DFT results

Mo in Im-3m, cleavage through a sheet of Bi on Mo sites in the (100) plane, Bi areal density 2.52 nm⁻², i.e. 1 per 4 in-plane primitive cells, uncharged cell, interlayer spacing 1.58 Å at the cut
functional: r2SCAN+rVV10 on r2SCAN geometries
remark: not checked against measurements; r2SCAN probably overstates the clean faces' magnetism
W_sep(with Bi) − W_sep(pure) per Bi atom for rigid cleavage: -3.98 eV
maximum traction under rigid separation (estimated at the r2SCAN peak-traction opening): 35.4 GPa
relative change in cohesive strength vs. the pure crystal (estimated at the r2SCAN peak-stress separation): -20.5 %